First-principles data

compound	symmetry	system	theory	result
monoclinic ThTi2O6 (thorium titanate)	C2/c	-	r2SCAN	square root of the per-axis mean-square displacement (MSD) of Th at 298 K 0.066 Å; square root of the per-axis mean-square displacement (MSD) of Ti at 298 K 0.069 Å; square root of the per-axis mean-square displacement (MSD) of O at 298 K 0.080 Å
tetragonal BaYCuFeO5	P4mm	-	r2SCAN+U	rms thermal displacement of Fe atoms parallel to c at 298 K 0.068 Å; Fe RMS displacement ⊥ c at 298 K 0.064 Å; rms thermal displacement of O atoms parallel to c at 298 K 0.097 Å; O RMS displacement ⊥ c at 298 K 0.079 Å
monoclinic Ca2TiTaO6	C2/m	-	r2SCAN+U and HSE06	high-frequency dielectric constant 4.53; ionic part of the relative permittivity 30.4; refractive index 2.13; linear birefringence 0.085; reflectivity below the band gap 0.130; electronic polarizability 15.5 Å³ per formula unit
orthorhombic Ca6RuN5	Cmcm	-	r2SCAN and HSE06	high-frequency dielectric constant 5.44; ionic part of the relative permittivity 9.56; refractive index 2.33; linear birefringence 0.146; reflectivity below the band gap 0.160; electronic polarizability 29.9 Å³ per formula unit
Sr2SmCu2TaO8	P4/mmm	-	r2SCAN and HSE06	high-frequency dielectric constant 4.59; refractive index 2.14; linear birefringence 0.162; reflectivity below the band gap 0.132; electronic polarizability 23.0 Å³ per formula unit; wavenumber of the highest-lying longitudinal polar phonon 786 cm⁻¹
cubic Zn4P6ON12	I-43m	conduction electrons	r2SCAN + spin-orbit coupling	Seebeck coefficient at 300 K and a carrier concentration of 1e+18 cm⁻³ -567 μV K⁻¹; Seebeck coefficient at 300 K and a carrier concentration of 1e+19 cm⁻³ -370 μV K⁻¹; Seebeck coefficient at 300 K and a carrier concentration of 1e+20 cm⁻³ -185 μV K⁻¹; Seebeck coefficient at 300 K and a carrier concentration of 1e+21 cm⁻³ -50 μV K⁻¹
hexagonal Rb2Si4O9	P63/m	at 300 K	r2SCAN	50% thermal conductivity accumulation frequency 72 cm⁻¹; 90% thermal conductivity accumulation frequency 382 cm⁻¹
tetragonal SmPS4	I41/acd	-	r2SCAN	rms thermal displacement of Sm atoms parallel to c at 298 K 0.091 Å; Sm RMS displacement ⊥ c at 298 K 0.102 Å; rms thermal displacement of P atoms parallel to c at 298 K 0.087 Å; P RMS displacement ⊥ c at 298 K 0.097 Å; rms thermal displacement of S atoms parallel to c at 298 K 0.108 Å; S RMS displacement ⊥ c at 298 K 0.114 Å